## A15 Mo3Ge, magnesium replacing germanium (Mg_{Ge}), 1/8 substitution
DFT-HSE06 results
ΔE_sub: 1.47 eV